First-principles data

When SiMe2(NMe2)2 adsorbed on TiN(111), with a full layer of O in the places of the next N (coverage 1.08 per nm², intact) is calculated with rev-vdW-DF2 (remark: not checked against measurements; an idealized termination; a bond of the surface opens), the adsorption energy (negative if bound) is -1.33 eV.
When GaEt3 adsorbed on amorphous SiO2 with 4.1 Si-CH3 per nm² (coverage 0.69 per nm², intact) is calculated with HSE06-D3//r²SCAN+rVV10 (remark: not checked against measurements; one small patch, and a learned potential made the glass), the adsorption energy (negative if bound) is -0.81 eV.
We ran HSE06-D3//r²SCAN+rVV10 on pyridine adsorbed on hydroxylated monoclinic HfO2(-111), with 2.3 terminal OH, 2.3 bridging OH and 2.3 H2O per nm² (coverage 0.76 per nm², intact) (remark: not checked against measurements) and found that its adsorption energy (negative if bound) is -1.27 eV.
We ran rev-vdW-DF2 on hexafluoroacetylacetone (enol) adsorbed on bare Cu(111) (coverage 1.14 per nm², intact) (remark: the same calculation in r2SCAN+rVV10 missed its lab check) and found that its adsorption energy (negative if bound) is -0.28 eV.
We ran r²SCAN+rVV10//rev-vdW-DF2 on RhCl(CO)2 on Rh(211) (remark: the same calculation in rev-vdW-DF2 missed its lab check; some starts fell apart, so it may be short-lived; the slab's lower magnetic state isn't used) and found that its adsorption energy (negative if bound) is -4.92 eV and its formation energy (against Rh(s), CH4(g), H2O(g), HCl(g) and H2(g)) is 0.72 eV.
When PH3 adsorbed on OH-terminated 4H-SiC(0001), with one OH on each top Si atom (coverage 1.02 per nm², intact) is calculated with HSE06-D3//r²SCAN+rVV10 (remark: not checked against measurements; an idealized termination), the adsorption energy (negative if bound) is -0.23 eV.
We ran HSE06-D3//r²SCAN+rVV10 on PH3 on mono-Cl-terminated Ge(100)-(2×1), both dimer atoms carrying one Cl each (coverage 0.78 per nm², intact) (remark: not checked against measurements) and found that its adsorption energy (negative if bound) is -0.19 eV.
When Al(CH3)3 on the Al-precovered (14.3 atoms nm⁻²), Al/Co-terminated CoAl(110) surface (0.91 nm² cell) is calculated with rev-vdW-DF2 (remark: this method missed its lab check on clean surfaces; an adsorbed state may be short-lived; it may split as it lands), the adsorption energy (negative if bound) is -1.31 eV and the change in adsorption energy from the clean surface (positive if weaker) is 0.01 eV.
When O2 adsorbed on chlorinated rutile TiO2(110), with 2.6 terminal Cl and 2.6 bridging Cl per nm² (coverage 0.87 per nm², intact) is calculated with ωB97M-V//r²SCAN+rVV10 (remark: not checked against measurements; depends on the slab's thickness), the adsorption energy (negative if bound) is -0.23 eV.
When MoH2Cp2 adsorbed on Mo(110) precovered with 4.6 NH per nm² (1.75 nm² cell) is calculated with optB88-vdW//rev-vdW-DF2 (remark: the same calculation in rev-vdW-DF2 missed its lab check on clean surfaces), the adsorption energy (negative if bound) is -3.69 eV.
When aniline adsorbed on GaN(0001), with NH2 on three in four of the top Ga atoms and NH3 on the rest (coverage 0.95 per nm², intact) is calculated with HSE06-D3//r²SCAN+rVV10 (remark: not checked against measurements; the slab has an unscreened polarization field), the adsorption energy (negative if bound) is -0.66 eV.
When SiCl4 on mono-Br-terminated Si(100)-(2×1), both dimer atoms carrying one Br each (coverage 0.85 per nm², intact) is calculated with RPA@PBEsol//r²SCAN+rVV10 (remark: not checked against measurements), the adsorption energy (negative if bound) is -0.25 eV.